Computed values

rhombohedral BiSbTe3 (space group #160), isolated sheet, 1-layer-thick film; PBE+D3(BJ); average nearest-neighbor distance 3.051 Å; thickness excluding van der Waals radii 7.503 Å; a-axis lattice constant 4.292 Å
Bi5SbSe9, sheet; DFT-PBEsol; average nearest-neighbor distance 2.853 Å; thickness excluding van der Waals radii 6.954 Å; a-axis lattice constant 7.095 Å; average distance from Bi to its 6 nearest neighbors 2.948 Å; average distance from Sb to its 6 nearest neighbors 2.892 Å
rock-salt MgO, (0 0 1) surface plane, thickness t = 6.3 Å; DFT-PBEsol; average nearest-neighbor distance 2.098 Å; separation of the film's two opposite outermost atomic planes 4.265 Å; minimum atomic pair distance r_min 2.087 Å
tetragonal TiIrO4 (space group #119), (1 0 0) surface plane, thickness t = 5.8 Å; DFT-PBE; average nearest-neighbor distance 1.913 Å; separation of the film's two opposite outermost atomic planes 4.525 Å; minimum atomic pair distance r_min 1.775 Å
C49-TiSi2, (0 0 1) surface plane, thickness t = 5.3 Å; DFT (LDA); average nearest-neighbor distance 2.454 Å; separation of the film's two opposite outermost atomic planes 3.716 Å; minimum atomic pair distance r_min 2.351 Å
alpha′-Ag3In (space group #221), (1 1 1) surface plane, thickness t = 12.2 Å; DFT-PBE; average nearest-neighbor distance 2.973 Å; separation of the film's two opposite outermost atomic planes 10.29 Å; minimum atomic pair distance r_min 2.960 Å
Zn4Pb3GeO8, sheet; DFT-PBE; average nearest-neighbor distance 2.080 Å; thickness excluding van der Waals radii 1.669 Å; a-axis lattice constant 7.887 Å; average distance from Pb to its 4 nearest neighbors 2.353 Å; average distance from Ge to its 4 nearest neighbors 2.072 Å
orthorhombic TiTa2NbO8 (space group #44), (0 1 0) surface plane, thickness t = 3.4 Å; DFT-PBEsol; average nearest-neighbor distance 1.949 Å; separation of the film's two opposite outermost atomic planes 2.549 Å; minimum atomic pair distance r_min 1.946 Å
trigonal Rb2LiFeF6 (space group #164), (11-20) surface plane, thickness t = 9.1 Å; DFT-PBE; average nearest-neighbor distance 2.099 Å; separation of the film's two opposite outermost atomic planes 8.677 Å; minimum atomic pair distance r_min 1.842 Å
FeAlF5 (space group Immm), (100) surface, 5.4 Å film; DFT-PBEsol; average nearest-neighbor distance 1.818 Å; separation of the film's two opposite outermost atomic planes 4.254 Å; minimum atomic pair distance r_min 1.736 Å
MoN (space group P63/mmc), (11-20) surface, 5.6 Å film; DFT (LDA); average nearest-neighbor distance 2.053 Å; separation of the film's two opposite outermost atomic planes 4.047 Å; minimum atomic pair distance r_min 2.037 Å
cubic Ni (space group #225), (1 1 1) surface plane, thickness t = 5.9 Å; DFT (LDA); average nearest-neighbor distance 2.399 Å; separation of the film's two opposite outermost atomic planes 3.901 Å; minimum atomic pair distance r_min 2.399 Å